Calculated properties

crystal	symmetry	system	method	mean distance to the nearest neighbour [Å]	distance between the film's outermost nuclei [Å]	shortest distance between two atoms [Å]
BaCo2N2	I4/mcm	(101) surface, 5.0 Å film	r2SCAN meta-GGA	1.957	2.996	1.670